{"compound": "ordered ZnSe₀.₂Te₀.₈", "space_group": "I4̄m2", "method": "r2SCAN", "electron effective mass [electron masses]": 0.12}
{"compound": "LaCu₂BiO₂Se₂", "space_group": "P4mm", "method": "r2SCAN", "electron effective mass [electron masses]": 0.19}
{"compound": "CH₆BF₄N₃", "space_group": "R3m", "system": "at 3 GPa", "method": "r2SCAN+D3(BJ)", "electron effective mass [electron masses]": 2.12}
{"compound": "Na₂HI", "space_group": "P4/mmm", "method": "MS0", "electron effective mass [electron masses]": 0.44}